Simulation summary

DFT (r2SCAN) gives wurtz-stannite CdGeLi₂O₄ a heat of formation of -1.93 eV/atom.
DFT (r2SCAN) gives La₄O₁₈OsSi₅ in P1 a heat of formation of -3.04 eV/atom.